1. G-phase Ni16Si7Zr6: r²SCAN Ni–Si nearest-neighbor distance 2.33 Å, Zr–Ni nearest-neighbor distance 2.75 Å
2. monoclinic Au8Ga2Si in C2/m: r²SCAN Au–Si nearest-neighbor distance 2.50 Å, Au–Ga nearest-neighbor distance 2.57 Å, shortest Au–Au distance 2.78 Å
3. EuAmZr2O7 in Imma: r²SCAN Zr–O nearest-neighbor distance 2.09 Å, Am–O nearest-neighbor distance 2.27 Å, Eu–O nearest-neighbor distance 2.33 Å
4. tetragonal In5PdZr in P4/mmm: r²SCAN Pd–In nearest-neighbor distance 2.77 Å, shortest In–In distance 3.01 Å, Zr–In nearest-neighbor distance 3.12 Å
5. tetragonal CoIr6Ru in P4/mmm: r²SCAN Co–Ir nearest-neighbor distance 2.69 Å, shortest Ir–Ir distance 2.69 Å, Ru–Ir nearest-neighbor distance 2.69 Å
6. monoclinic O4PtS in Cc: r2SCAN+rVV10 S–O nearest-neighbor distance 1.48 Å, Pt–O nearest-neighbor distance 2.00 Å
7. Eu4Pa3O12 in P1: r²SCAN Pa–O nearest-neighbor distance 2.07 Å, Eu–O nearest-neighbor distance 2.37 Å
8. tetragonal Au3ScY2 in P4/mmm: r²SCAN Sc–Au nearest-neighbor distance 2.94 Å, Y–Au nearest-neighbor distance 3.09 Å
9. hexagonal InPdTi in P6_3/mmc: r²SCAN Pd–In nearest-neighbor distance 2.67 Å, shortest Ti–Ti distance 2.82 Å
10. hexagonal AlInN2Sc4 in P-6m2: r²SCAN Sc–N nearest-neighbor distance 2.21 Å, Sc–Al nearest-neighbor distance 3.03 Å, Sc–In nearest-neighbor distance 3.14 Å
11. hexagonal Al3PZr5 in P6_3/mcm: r²SCAN Zr–P nearest-neighbor distance 2.57 Å, Zr–Al nearest-neighbor distance 2.91 Å, shortest Zr–Zr distance 2.96 Å
12. monoclinic K3PmSe6Tb2 in C2/m: r2SCAN+rVV10 Tb–Se nearest-neighbor distance 2.89 Å, Pm–Se nearest-neighbor distance 2.94 Å, K–Se nearest-neighbor distance 3.25 Å
13. tetragonal AuNb5Ta4 in P4/mmm: r²SCAN Ta–Nb nearest-neighbor distance 2.82 Å, Nb–Au nearest-neighbor distance 2.88 Å
14. trigonal NiPtSr6 in P-31c: r²SCAN Sr–Ni nearest-neighbor distance 2.99 Å, Sr–Pt nearest-neighbor distance 3.01 Å
15. tetragonal AuMg3Pd2 in P4/mmm: r²SCAN Mg–Pd nearest-neighbor distance 2.74 Å, Mg–Au nearest-neighbor distance 2.82 Å
16. cubic Co2VZn in Fm-3m: r²SCAN Co–Zn nearest-neighbor distance 2.47 Å, V–Co nearest-neighbor distance 2.47 Å